Simulation summary

* rhombohedral Na2TaBiO6 (R3, rhombohedral), +1.6% (10-10) biaxial strain, out-of-plane dimension fixed: PBEsol computed minimum direct band gap 1.407 eV
* tetragonal WPtCu (P4/nmm, tetragonal), +1% equibiaxial strain in (110): PBEsol (remark: without LO-TO splitting) ω_max(Γ) 229 cm^-1